When trigonal Fr₃KO₈Te₂ in No. 164 is calculated with DFT (r2SCAN), the electron DOS mass mde is 0.51 m_e, the conduction band effective density of states Nc at 300 K is 9.2e+18 per cm³, the energy difference between the first and second conduction bands is 0.89 eV, the effective mass (holes) is 7.1 m_e, the m*_DOS,h is 9.0 m_e and the effective DOS Nv (T = 300 K) is 6.8e+20 per cm³.
We ran r2SCAN+rVV10 on trigonal B₂Li₂O₆Sn in No. 147 and found that its electron DOS mass mde is 0.67 m_e, its conduction band effective density of states Nc at 300 K is 1.4e+19 per cm³, its energy difference between the first and second conduction bands is 2.72 eV, its effective mass (holes) is 5.3 m_e, its m*_DOS,h is 24 m_e and its effective DOS Nv (T = 300 K) is 3e+21 per cm³.
When orthorhombic H₆IrNa₃ in No. 62 is calculated with DFT (r2SCAN), the electron DOS mass mde is 1.1 m_e, the conduction band effective density of states Nc at 300 K is 2.9e+19 per cm³, the energy difference between the first and second conduction bands is 0.00 eV, the effective mass (holes) is 36 m_e, the m*_DOS,h is 34 m_e and the effective DOS Nv (T = 300 K) is 4.9e+21 per cm³.
We ran DFT (r2SCAN) on M-O₄TaTb and found that its electron DOS mass mde is 2.9 m_e, its conduction band effective density of states Nc at 300 K is 1.3e+20 per cm³, its energy difference between the first and second conduction bands is 0.07 eV, its effective mass (holes) is 2.2 m_e, its m*_DOS,h is 2.7 m_e and its effective DOS Nv (T = 300 K) is 1.1e+20 per cm³.
We ran DFT (r2SCAN) on rhombohedral InO₃Y in No. 167 and found that its electron DOS mass mde is 0.45 m_e, its conduction band effective density of states Nc at 300 K is 7.5e+18 per cm³, its energy difference between the first and second conduction bands is 1.03 eV, its effective mass (holes) is 1.7 m_e, its m*_DOS,h is 5.9 m_e and its effective DOS Nv (T = 300 K) is 3.6e+20 per cm³.
We ran DFT (r2SCAN) on trigonal F₆IrKNa in No. 149 and found that its electron DOS mass mde is 8.1 m_e, its conduction band effective density of states Nc at 300 K is 5.8e+20 per cm³, its energy offset of the next same-spin conduction band is 2.93 eV, its opposite-spin CB edge relative to the overall CB minimum is 2.75 eV, its effective mass (holes) is 38 m_e and its m*_DOS,h is 17 m_e.
When rhombohedral AsO₃Sc in No. 160 is calculated with DFT (r2SCAN), the electron DOS mass mde is 2.7 m_e, the conduction band effective density of states Nc at 300 K is 1.1e+20 per cm³, the energy difference between the first and second conduction bands is 0.38 eV, the effective mass (holes) is 2.4 m_e, the m*_DOS,h is 2.9 m_e and the effective DOS Nv (T = 300 K) is 1.2e+20 per cm³.
When orthorhombic Ag₂HgS₄Sn in No. 31 is calculated with r2SCAN+rVV10, the electron DOS mass mde is 0.089 m_e, the conduction band effective density of states Nc at 300 K is 6.7e+17 per cm³, the energy difference between the first and second conduction bands is 1.17 eV, the effective mass (holes) is 0.70 m_e, the m*_DOS,h is 1.0 m_e and the effective DOS Nv (T = 300 K) is 2.6e+19 per cm³.
We ran DFT (r2SCAN) on Gd2ZnTiO6 in P21/c and found that its electron DOS mass mde is 3.0 m_e, its conduction band effective density of states Nc at 300 K is 1.3e+20 per cm³, its energy offset of the next same-spin conduction band is 0.04 eV, its effective mass (holes) is 3.2 m_e, its m*_DOS,h is 8.6 m_e and its effective DOS Nv (T = 300 K) is 6.4e+20 per cm³.
We ran DFT (r2SCAN) on Ba(NO2)2·H2O in P65 and found that its electron DOS mass mde is 4.2 m_e, its conduction band effective density of states Nc at 300 K is 2.2e+20 per cm³, its energy difference between the first and second conduction bands is 0.00 eV, its effective mass (holes) is 33 m_e, its m*_DOS,h is 26 m_e and its effective DOS Nv (T = 300 K) is 3.3e+21 per cm³.
We ran r2SCAN+U+rVV10 on Co2SbBr8 in C2/m and found that its electron DOS mass mde is 4.4 m_e, its conduction band effective density of states Nc at 300 K is 2.3e+20 per cm³, its energy offset of the next same-spin conduction band is 1.84 eV, its effective mass (holes) is 5.0 m_e, its m*_DOS,h is 5.9 m_e and its effective DOS Nv (T = 300 K) is 3.6e+20 per cm³.
When triclinic C₂₄H₃₀F₈N₂O₆ in No. 2 is calculated with r2SCAN+rVV10, the electron DOS mass mde is 5.3 m_e, the conduction band effective density of states Nc at 300 K is 3.1e+20 per cm³, the energy difference between the first and second conduction bands is 0.03 eV, the m*_DOS,h is 17 m_e, the effective DOS Nv (T = 300 K) is 1.8e+21 per cm³ and the energy offset between the first and second valence bands is 0.09 eV.